{"compound": "ZnCuCa", "space_group": "Imma, orthorhombic", "method": "hybrid DFT (HSE06)", "cell volume per atom [Å³/atom]": 19.5}
{"compound": "Ga₅P₂As₂Sb", "space_group": "R3m, rhombohedral", "method": "PET-MAD-S 1.6 (machine-learned potential)", "cell volume per atom [Å³/atom]": 22.9}